First-principles data

Calculations on CdReF$_{6}$ in R$\bar{3}$, No. 148 with r2SCAN yield a formation enthalpy of -2.39 eV atom⁻¹. With optB86b-vdW, we obtain for tin selenohypodiphosphate (Sn$_{2}$P$_{2}$Se$_{6}$) in R$\bar{3}$, No. 148 a formation enthalpy of -0.22 eV atom⁻¹. Calculations on NbIBr$_{3}$ in Cc, No. 9 with r2SCAN+D4 yield a formation enthalpy of -0.89 eV atom⁻¹. With r2SCAN, we obtain for Y$_{3}$AuO$_{6}$ in P$\bar{1}$, No. 2 a formation enthalpy of -3.00 eV atom⁻¹. With PBE, we obtain for CsTe in P$\bar{6}$2m, No. 189 a formation enthalpy of -0.90 eV atom⁻¹. Calculations on AgTe$_{3}$ in P2$_{1}$2$_{1}$2, No. 18 with r2SCAN yield a formation enthalpy of 0.02 eV atom⁻¹. With r2SCAN, we obtain for O3-type potassium chromite a formation enthalpy of -2.15 eV atom⁻¹. With r2SCAN+rVV10, we obtain for Cu$_{3}$Nb$_{4}$S$_{8}$ in P2/m, No. 10 a formation enthalpy of -1.01 eV atom⁻¹.